Simulation summary

Gallium substituting for iron (Ga_{Fe}) in FeAl₆ in Cmcm (substituted fraction x = 1/4) was studied in GGA-PBEsol, where its substitutional energy equals 2.80 eV. Cadmium substituting for gallium (Cd_{Ga}) (site 1 of 2) in ScInGaN₃ in C2/m (substituted fraction x = 1/4) was studied in r²SCAN+D3(BJ)-ATM, where its substitutional energy equals 2.77 eV. The (110) surface of Ba2MgSO6 in Fm-3m (8.2 Å film) was studied in optB88-vdW (remark: doubtful: it includes the strain energy of another functional's geometry), where its specific surface energy equals 1.40 J/m2. Rb₃As₂ in C2/c was studied in N12 (remark: doubtful: it includes the strain energy of another functional's geometry), where its formation energy equals -0.20 eV per atom.